Crystal	System	Functional	Average Si–H bond length between deposited atoms and the substrate [Å]
MnP-structured NiSi(010) with 1 H adatom/cell	surface cell area 114 Å²	r²SCAN	1.49